Task: estimate the LDA result for Sb2FeGaO6 (space group #146) (remark: not the ground state; doubtful).
Answer: hole mass (harmonic mean over directions) 1.868 m_e

Task: estimate the GFN1-xTB (tight binding) result for WMoSe2S2 (space group P-6m2) (4 + 4 superlattice).
Answer: elastic constant C33 82.04 GPa, elastic constant C44 10.85 GPa and Poisson's ratio (Hill average) 0.259